Calculated properties

AlN, B-S pair (BAl–SN), charge 0, spin 1/2, about Cs symmetry, nucleus: Al with 4 N at 1.90 to 1.97 Å, 3.24 Å from the atom with the most spin
functional: hybrid DFT (HSE06)
remark: this charge is never the stable one; the isotropic part lacks core polarization
principal ²⁷Al hyperfine coupling of smallest magnitude: 90.4 MHz
principal ²⁷Al hyperfine coupling of second-largest magnitude: 90.6 MHz
²⁷Al principal hyperfine constant A$_{ii}$ (largest in magnitude): 100 MHz